Calculations on the gas-phase dissociative ionization e⁻ + Ga(CH2tBu)Cl2 → GaCl2⁺ + CH2tBu + 2 e⁻ with ωB97M-V//ωB97X-D3(BJ) (remark: not checked against measurements) yield a thermochemical threshold at 0 K of 11.29 eV.

Calculations on the gas-phase dissociative electron attachment e⁻ + MoCl3(OtBu) → MoCl2(OtBu)⁻ + Cl with r2SCAN-D4//ωB97X-D3(BJ) (remark: not checked against measurements) yield a thermochemical threshold at 0 K of 2.14 eV.